{"formula": "Mo_i in amorphous Ga2O3", "case": "mean over cells' lowest sites", "xc": "r2SCAN+rVV10 on r2SCAN geometries", "remark": "not checked against measurements; a learned potential made the glass; charge or spin leaves the guest in some cells", "(+4/+5) defect level above the top of the valence band [eV]": 1.08, "(+3/+4) defect level above the top of the valence band [eV]": 1.47}
{"formula": "BiSbTe3", "sg": "P2/m", "case": "Sn on Sb's site, an ordered alloy", "xc": "r2SCAN+rVV10 with HSE06 band edges + a hydrogenic model with r2SCAN's band mass", "remark": "an unsure finite-size correction; spin-orbit coupling matters here, and is left out; this method missed its lab check", "(-1/0) defect level above the top of the valence band [eV]": 0.00, "(-1/0) defect level below the bottom of the conduction band [eV]": 0.60}
{"formula": "zinc blende Si0.5Ge0.5", "case": "V_Ge–C_Si pair, an ordered alloy, net spin 0 μB at charge 0 and 1 μB at charge -1", "xc": "HSE06 hybrid DFT", "remark": "the same atoms are lower as another defect; the spin is unsure; may be a broken-symmetry spin state", "(-1/0) defect level above the top of the valence band [eV]": 0.42, "(-1/0) defect level below the bottom of the conduction band [eV]": 0.67}
{"formula": "ordered Ga0.5Al0.5Sb", "sg": "P-4m2", "case": "K_Ga, an ordered alloy", "xc": "r2SCAN+rVV10 with HSE06 band edges", "remark": "spin-orbit coupling matters here, and is left out; a charge may not be stable", "(-2/0) defect level above the top of the valence band [eV]": 0.56, "(-2/0) defect level below the bottom of the conduction band [eV]": 0.53}
{"formula": "zircon (ZrSiO4)", "case": "Pt_Si", "xc": "r2SCAN with HSE06 band edges", "remark": "spin-orbit coupling matters here, and is left out; less sure for a partly filled d or f shell; an unsure finite-size correction; a charge may not be stable; the host's gap may be too narrow", "(-4/-3) defect level above the top of the valence band [eV]": 4.85, "(-4/-3) defect level below the bottom of the conduction band [eV]": 1.60}
{"formula": "alpha-quartz SiO2", "sg": "P3221", "case": "As on Si's site next to S on O's site, in its lowest form at each charge", "xc": "DD-r2SCAN", "remark": "not checked against measurements", "(-1/0) defect level above the top of the valence band [eV]": 6.17, "dε(0/-1)/dP, referenced to the VBM [meV/GPa]": 14, "pressure coefficient of the energy separation from the (0/-1) level up to the CBM [meV/GPa]": 115}
{"formula": "4H-silicon carbide", "case": "V_Si–As_Si pair, on the hexagonal site of Si and the quasi-cubic site of Si, net spin 2 μB at charge +1 and 3 μB at charge 0, in a metastable form at charge +1", "xc": "HSE06 hybrid DFT", "remark": "the same atoms are lower as another defect; may be a broken-symmetry spin state; the spin is unsure", "(0/+1) defect level above the top of the valence band [eV]": 0.75, "(0/+1) defect level below the bottom of the conduction band [eV]": 2.39}
{"formula": "Co on W's site beside O on Se's site in free-standing monolayer 2H-WSe2", "xc": "r2SCAN+rVV10 + spin-orbit coupling", "remark": "such values missed their lab check", "(-2/-1) defect level above the top of the valence band [eV]": 1.78, "(-2/-1) defect level below the bottom of the conduction band [eV]": -0.36, "charge-state transition energy E(-1/-2) on the absolute vacuum scale [eV]": -3.31}
{"formula": "Si (silicon)", "case": "Se_Si–In_Si pair, in its lowest form at each charge", "xc": "DD-r2SCAN", "(0/+1) defect level above the top of the valence band [eV]": 0.84, "dε(+1/0)/dP, referenced to the VBM [meV/GPa]": -4, "pressure coefficient of the energy separation from the (+1/0) level up to the CBM [meV/GPa]": -13}
{"formula": "AlN (aluminum nitride)", "case": "O_N, net spin 1 μB at charge 0 and 0 μB at charge -1", "xc": "HSE06 hybrid DFT", "remark": "one charge is never the lowest (negative U)", "(-1/0) defect level above the top of the valence band [eV]": 4.95, "(-1/0) defect level below the bottom of the conduction band [eV]": 0.64}
{"formula": "ordered Mg0.25Zn0.75Se", "sg": "P-43m", "case": "B_Se, an ordered alloy", "xc": "DD-RSH-CAM", "(-2/-1) defect level above the top of the valence band [eV]": 2.71, "(-2/-1) defect level below the bottom of the conduction band [eV]": 0.66}
{"formula": "ordered In0.5Al0.5P", "sg": "P-4m2", "case": "Nb_In", "xc": "r2SCAN with HSE06 band edges", "remark": "less sure for a partly filled d or f shell", "(0/+1) defect level above the top of the valence band [eV]": 0.95, "(0/+1) defect level below the bottom of the conduction band [eV]": 1.32}
{"formula": "zinc-blende ZnS", "sg": "F-43m", "case": "Y on Zn's site", "xc": "HSE06 + a hydrogenic model with r2SCAN's band mass", "remark": "the host's gap may be too narrow; this method missed its lab check", "(0/+1) defect level above the top of the valence band [eV]": 3.34, "(0/+1) defect level below the bottom of the conduction band [eV]": 0.04}
{"formula": "C (carbon)", "sg": "Fd-3m", "case": "V_C–Be_C pair, net spin 2 μB at charge -2 and 1 μB at charge -3", "xc": "HSE06 hybrid DFT", "remark": "an unsure charge correction", "(-3/-2) defect level above the top of the valence band [eV]": 4.91, "(-3/-2) defect level below the bottom of the conduction band [eV]": 0.38}
{"formula": "ordered Sc0.125Al0.875N", "sg": "Cm", "case": "B_N, an ordered alloy, on the 2a site with 4 Al neighbours at a mean 1.94 Å", "xc": "HSE06 hybrid DFT", "remark": "a charge may not be stable; the host's gap may be too narrow", "(+4/+5) defect level above the top of the valence band [eV]": 1.00, "(+4/+5) defect level below the bottom of the conduction band [eV]": 4.35}
{"formula": "alpha-Al2O3", "sg": "R-3c", "case": "C on O's site next to N on O's site, in its lowest form at each charge", "xc": "r2SCAN meta-GGA", "remark": "not checked against measurements", "(-1/0) defect level above the top of the valence band [eV]": 3.46, "dε(0/-1)/dP, referenced to the VBM [meV/GPa]": 6, "pressure coefficient of the energy separation from the (0/-1) level up to the CBM [meV/GPa]": 44}